Computed values

- Cs2PtCl2Br2 [Pmm2], biaxial ε∥ = -3%, (001) plane: DFT-r2SCAN distance from cesium to the furthest atom in its first coordination sphere 3.685 angstrom, out-of-plane strain ε⊥ for the (001) orientation 2.285 %